Computed values

[r2SCAN] amorphous In-Zn oxide (In:Zn = 1:3), In atom (with a share of the trapped electrons; neighbours O at 2.14, 2.20, 2.20, 2.23 and 2.31 Å; nearest metal Zn at 3.02 Å; 4.45 Å from the defect) at interstitial H (charge -1; as a hydroxyl; nearest metals Zn at 2.3 Å, Zn at 2.4 Å, In at 2.7 Å, Zn at 2.7 Å and Zn at 2.8 Å) (remark: a learned potential made the glass; it may ionize in a larger cell; metals trap two of the electrons, and in HSE06 such forms are almost never as stable as charge +1): increase in s-electron count within the atomic sphere relative to the same atom without the defect = 0.05
[rev-vdW-DF2] CH3CH2CH2CH adsorbed on W(110) (remark: this method missed its lab check): ΔE_form (ref. CH4(g) and H2(g)) = 1.59 eV
[r2SCAN+rVV10] Br-substituted, OH-terminated amorphous InGaZnO4 (rearranged, 3.4 OH nm⁻² replaced), 1.16 nm² surface cell (remark: a rebuilt layer, which a real surface needn't reach; one patch of a glass that a learned potential made): vacuum level shift relative to the unmodified surface, referenced to the electrostatic potential deep in the slab = 0.71 eV
[HSE06] S adatom on freestanding monolayer 1T-HfS2 (remark: such values missed their lab check): trap level E_t − E_v (0/2+) = 0.20 eV, trap depth E_c − E_t (0/2+) = 1.98 eV, charge-state transition energy E(+2/0) on the absolute vacuum scale = -6.86 eV
[rev-vdW-DF2] bond-breaking step that turns adsorbed AlH(CH3)2Cl into adsorbed Al(CH3)2Cl plus hydrogen adatom on Al/Ir-terminated IrAl(110): TS Al···H distance (bond cleavage) = 2.80 Å, TS imaginary mode frequency with a frozen slab (absolute value) = 342 cm^-1, net Bader charge on the adsorbate in the activated complex = 0.13 e, zero-point energy correction to the forward activation energy = -0.07 eV
[r2SCAN ΔSCF on r2SCAN+rVV10 geometries] Ir(111)-(2×2) with 0.25 ML of O in fcc sites, surface Ir atom (bonded to H and 9 Ir, and to C of the adsorbate; 1.1 Å below the adsorbate-free surface's top heavy atom) beside reacted Ta(NMe2)5 (split into C10H28N5Ta (on Ir and O) and 2 × H (on Ir)), surface concentration Γ = 0.98 nm⁻² (remark: its lab check passed, but had no case like this; other products may be lower): Ir 4f7/2 BE (vs. E_F, one-point calibration to experiment) = 60.25 eV, XPS chemical shift of Ir 4f7/2 from the substrate component = -0.56 eV, initial-state part of BE(Ir 4f7/2) − BE(substrate Ir 4f7/2) = -0.69 eV, screening component of the substrate-referenced iridium 4f7/2 binding-energy shift = 0.13 eV
[PBEsol] layered hexagonal (held flat) GaN with Ca on 25% of the cation sites and Ti on 25% of the cation sites, stress-free, one quasi-random Ga24Ca12Ti12N48 cell (remark: not checked against measurements): relative energy with respect to the wurtzite phase = 168.2 meV per formula unit
[transition-state theory on optB88-vdW//r2SCAN+rVV10] amorphous SiO2 with 4.1 OH per 100 Å² of surface, reaction O-H* + HfCp(NMe2)3 → O-Hf(C5H5)(NMe2)2* + HNMe2 (HfCp(NMe2)3 = (cyclopentadienyl)tris(dimethylamido)hafnium) at a full inhibitor layer of butanoic acid (bound by nPrCOOH + OH* → C4H7O2* + H2O; 3.4 per nm²), less one molecule per cell,, 1.45 nm² surface unit cell, gas-phase pressure of 10 Pa (remark: not checked against measurements; from a constrained structure, not a true saddle; one patch of a glass that a learned potential made; the slab has a lower form; with estimated vibrations): log10[k(250 °C)/s⁻¹] for the adsorbed precursor state reacting = 11.4, log10 of the rate constant of the reverse reaction in s⁻¹ at 250 °C = 6.1, log10 of the reaction probability per surface collision at 250 °C = 0.0
[HSE06 on r2SCAN+rVV10 geometries] Pbcn HfO2 (100) slab in vacuum (6 cation layers), planes indexed using lattice constants 4.9, 5.7, 5.2 Å, surface oxygen replaced by NH, 1 on each face of the 30 Å² cell (remark: not checked against measurements; sensitive to the arrangement of H; the k-mesh can miss a band edge): bulk-referenced electron affinity (average of the two surfaces) = 1.19 eV
[HSE06 on r2SCAN geometries] amorphous InGaZnO_x (In/Ga/Zn molar ratio 4/2/3), O atom (bonded to 1 In, 1 Ga and 1 Zn at 1.81 to 2.23 Å), quenched structure 4, no defects (remark: such values missed their lab check; a learned potential made the glass): C_Q(¹⁷O) = 4.75 MHz
[optB88-vdW//rev-vdW-DF2] reaction Sc(CH3CH(CH2)CH3)Cl2* → Sc(CH3C(CH2)CH3)Cl2* + H* on Al/Sc-terminated Al3Sc(111) (remark: the same calculation in rev-vdW-DF2 missed its lab check; the barrier may be too low, as DFT didn't follow the whole path): E_TS − E_IS, with the adsorbed reactant as initial state = 0.55 eV
[B2GP-PLYP-D3(BJ)//ωB97X-D3(BJ)] the gas-phase ion-pair formation e⁻ + ZrCl4(NMe3) → ZrCl3(NMe3)⁺ + Cl⁻ + e⁻ (remark: not checked against measurements): thermodynamic threshold (T = 0 K) = 6.92 eV
[CCSD(T)//ωB97X-D3(BJ)] gas-phase dissociative ionization e⁻ + InMe(NH3) → In(NH3)⁺ + CH3 + 2 e⁻ (remark: not checked against measurements): thermodynamic threshold (T = 0 K) = 7.19 eV
[B2GP-PLYP-D3(BJ)//ωB97X-D3(BJ)] CF3CF2CH3 → CH3CF2 + CF3 (gas phase), parent molecule: 1,1,1,2,2-pentafluoropropane (remark: not checked against measurements): BDE(0 K) = 3.96 eV
[PBE0-D3(BJ) on r2SCAN+rVV10 geometries] Si27C18O45H54 supercell representing low-k OSG (SiCOH) with 2 terminal methyls per 3 Si, reaction Si-CH3 + H2S → Si-SH + CH4 of one molecule with one Si-CH3 bond, one representative site, d(Si–C) = 1.84 Å, attacked Si bound to 3 O + 1 C, leaving C to 3 H + 1 Si, ∠Si–C–X = 111°, 111°, 111° (remark: the same calculation in r2SCAN+rVV10 missed its lab check on reaction energies; the glass is a bond-switching model): ΔE_rxn (vs. free molecule + empty glass, by-product removed to the gas phase, negative = favourable) = -0.67 eV
[LC-ωPBE-D3(BJ)/SMD//B3LYP-D4] hydrolytic cleavage of the silicon–oxygen bond of the SiO2 model compound Si(OH)3-OSi(OH)3 facilitated by aqueous H3PO4, plus 3 explicit H2O, etchant conc. 1 M, proceeding associatively (remark: this method missed its lab check; a structure keeps a stray imaginary mode): Gibbs free energy of the second intermediate (adduct) relative to the separated reactants at 25 °C = 75.8 kJ mol⁻¹